Calculated properties

- a-InGaZnO (In:Ga:Zn = 2:3:1), O atom (bonded to 2 In and 1 Ga; 3.88 Å from the defect) at interstitial H (charge +1; as a hydroxyl; nearest metals Ga at 2.4 Å, In at 2.5 Å, Ga at 2.5 Å, Ga at 2.8 Å and Ga at 3.0 Å): HSE06 on r2SCAN geometries (remark: such values missed their lab check; a learned potential made the glass; includes a lasting rearrangement of the glass) electric quadrupole coupling constant C_Q of the O-17 nucleus 4.91 MHz
- boron interstitial in the subsurface region of Cu(100), 1.7 B atoms/nm², most stable site 2.15 to 4.3 Å deep: rev-vdW-DF2 B local vibrational mode (LVM) frequency, lowest of three, host frozen 563 1/cm, frequency ν of the second stiffest of the three localized B modes with the host held fixed 611 1/cm, wavenumber ν̃ of the highest of three localised boron vibrations in a static lattice 616 1/cm
- non-crystalline InGaZnO4 bearing 6.9 surface OH groups per nm², reaction O-SnCl3* + H2O → O-SnCl2(OH)* + HCl (co-reactant's ligand exchange; following O-H* + SnCl4 → O-SnCl3* + HCl; the grafted Sn is bonded to one O and one OH of the surface), 1.16 nm² cell: r2SCAN+rVV10 (remark: one patch of a glass that a learned potential made) energy of the slab's highest occupied state with respect to vacuum prior to reaction -7.39 eV, lowest unoccupied orbital energy of the unreacted slab on the vacuum scale -5.21 eV, highest occupied orbital energy E_HOMO of the reacted slab (vacuum level at zero, any gaseous product desorbed) -6.94 eV, slab ε_LUMO referenced to the vacuum level (after the step, any evolved gas removed) -4.74 eV
- a-InGaZnO (In:Ga:Zn = 2:1:1), O atom (neighbours Ga at 1.84 Å (which has 4 O), Zn at 1.88 Å (4 O), In at 2.23 Å (4 O); 3.18 Å from the defect) at an O vacancy holding one H (charge -1; as H on metal; the missing O was bonded to 2 In and 1 Ga; nearest metals In at 2.0 Å, In at 2.1 Å, Ga at 2.1 Å, Zn at 2.7 Å and Zn at 3.2 Å): r2SCAN ΔSCF (remark: not checked against measurements; a learned potential made the glass; it may ionize in a larger cell; metals trap two of the electrons, and in HSE06 such forms are almost never as stable as charge +1; without the cell's charged background, about 0.2 eV higher per unit of positive charge) O 1s chemical shift in binding energy, referenced to the average of all O sites in the defect-free film 0.07 eV
- adsorbate-free Mo (110) facet, C atom (bonded to 3 H and Si; one of 3 alike) of intact adsorbed SiMe3(OH), coverage 0.89 per nm²: RPBE ΔSCF on r2SCAN+rVV10 geometries (remark: its lab check passed, but had no case like this) C 1s core-level binding energy relative to EF (calibrated against one experimental peak) 284.44 eV
- hexagonal Ru [P63/mmc], pair of an off-centre F in a vacant Ru site and a substitutional S on the Ru site, 96-site supercell: RPBE on rescaled r2SCAN geometries (remark: not checked against measurements; may include binding to the vacancy beside F; the two sharing one site, which wasn't tried, may be lower; the interaction reaches far, so further shells and periodic images may matter; only an order of magnitude, with no vibrational entropy) log₁₀ K_pair at 100 °C (dilute-limit equilibrium ratio of pair concentration to the product of isolated-solute concentrations, all per host atom) 18.0, log₁₀ K_pair at 400 °C (dilute-limit equilibrium ratio of pair concentration to the product of isolated-solute concentrations, all per host atom) 10.0
- monoclinic Ga2O3, Be replacing Ga (Be_Ga), tetrahedral Ga site, charge +1, no free-carrier scattering, 1e20 defects/cm³: HSE06 (partly with r2SCAN force constants) + T-matrix and Boltzmann transport (remark: the same calculation in r2SCAN missed its lab check on dopants that give free carriers) average defect scattering rate of 1.5 THz phonons from mass contrast alone 0.27 ns⁻¹, average defect scattering rate of 2 THz phonons from mass contrast alone 0.95 ns⁻¹, average defect scattering rate of 3 THz phonons from mass contrast alone 3.7 ns⁻¹, average defect scattering rate of 4 THz phonons from mass contrast alone 15 ns⁻¹, average defect scattering rate of 6 THz phonons from mass contrast alone 50 ns⁻¹
- t-HfO2 (001) slab in vacuum (P42/nmc, 6 cation layers), indexed on a 3.6 × 3.6 × 5.2 Å cell, bare: HSE06 on r2SCAN+rVV10 geometries (remark: not checked against measurements; it may have no barrier to the lower form; only metastable) surface energy σ (mean of both faces) 1.33 J m⁻², energy measured from that of the bulk P21/c monoclinic structure 506.2 meV per cation, magnitude of the vacuum potential step across the slab 0.00 eV
- V_O near the Al2O3/InP(001) interface (In-terminated InP), 3.3 Å into the amorphous Al2O3 from interface 2, the lower cation-terminated (001) face of InP against Al2O3, at a site bonded to 3 Al: TASK (remark: one site in one model; shallow levels aren't counted; a nearby site is lower; a lower state of another sort isn't counted; includes a wider rearrangement of the stack; a lower structure may be missing) equilibrium trap charge state with the Fermi level at Ev of InP 2 e, favored charge state under n-type-limit conditions, EF = EC of InP 0.00 e
- O vacancy with 2 N in place of 2 O beside it near the interface of monoclinic HfO2(001) on amorphous SiO2, 0.2 Å into the monoclinic HfO2 from interface 1: TASK (remark: one site in one model; a metastable level in HSE06; involves a charge at which two N have bonded as N2 or its anion; the defect moves or rebonds away from this site; a nearby site is lower; a lower state of another sort isn't counted; includes a wider rearrangement of the stack; the same calculation in HSE06 missed its lab check) trap energy above the monoclinic HfO2 valence band, +5/+4 transition 2.14 eV
- TiC [Fm-3m], S migration by the interstitial mechanism, at rest S takes a site of C and pushes that atom out, under 1 bar of S2, as if the solution stayed dilute and no compound formed: r2SCAN+rVV10 + harmonic transition-state theory on rescaled r2SCAN geometries and vibrations (remark: not checked against measurements; the lowest interstitial has a host atom off its site, which may take a high barrier to reach; in the undisturbed crystal it would dissolve less, bind to vacancies much more strongly and perhaps move faster; a lower path may have been missed; reaching this path from the most stable site may cost more) common logarithm of the permeability coefficient in atoms per metre per second at 100 °C -91.0, common logarithm of the permeability coefficient in atoms per metre per second at 400 °C -42.6, common logarithm of the permeability coefficient in atoms per metre per second at 800 °C -20.2
- 2H-WSe2 [P63/mmc], Cl on Se's site next to Mo on W's site, 2H polytype, at the measured lattice, charge +1, Cs symmetry, local vibrational mode: the only one: PBEsol harmonic vibrational frequency 330 1/cm
- one Nb atom on free-standing monolayer 1H-MoSe2 with a vacancy of one Mo and three of its Se neighbours (cut from the upper face): r2SCAN+rVV10 (remark: this method missed its lab check) E_bind at the most favourable binding site, free-atom reference, positive when bound 8.02 eV, ETS − E_free atom for penetration through the sheet -7.80 eV, energy at the most stable site relative to bulk Nb -1.26 eV, relative energy of the pass-through transition state (zero: Nb atom in its bulk) -1.04 eV, energy change from an adatom on the pristine sheet to the most stable site -5.83 eV, ΔETS for passing through the sheet (ref. adatom on pristine sheet) -5.61 eV
- Pd diffusion along the coincidence interface of Cu(111) with Ru(0001), matched at 13:12 surface cells, rotated by 16.1°, Ru strained by -2.7% and -2.7%: RPBE (remark: the same calculation in r2SCAN missed its lab check; an idealized interface) energy of substitutional Pd above the most favourable Pd configuration there 0.00 eV, energy of substitutional Pd paired with an Cu-site vacancy, relative to the lowest-energy Pd state there 0.78 eV
- cubic aluminum phosphide (AlP) [F-43m], interstitial F at the core of the 30° Shockley partial dislocation with P core atoms, Burgers vector 1/6⟨112⟩, line along ⟨110⟩, glide plane (111), core structure: glide set, with its core atoms paired along the line, one defect per 15.5 Å of line: r2SCAN (remark: this method missed its lab check in Si; the clean dislocation would itself be charged; includes the potential of a charged line, which depends on the cell) defect–dislocation binding energy for q = -1, positive for attraction 1.38 eV
- polar orthorhombic (Pca21) Hf0.25Zr0.75O2 with Y on 6.25% of the cation sites and compensating vacancies on 1.56% of the O sites, stress-free, one quasi-random Zr23Hf7Y2O63 cell, single domain, axis 1 the long one and 3 along the polarization as counted from fluorite: HSE06 (remark: not checked against measurements) e33 -1.20 C/m², e31 -1.59 C/m², e32 -1.56 C/m², e15 -0.25 C/m², e24 0.58 C/m²